Calculated properties

## aluminum at the Σ9 (221)[1-10] symmetric tilt grain boundary in fcc copper, on a Cu site at a distance of 2.2 Å from the grain boundary plane, 1 solute atom per 0.77 nm² of boundary
r2SCAN results
remark: this method missed its lab check
segregation energy from a substitutional site in bulk Cu (negative if bound): 0.04 eV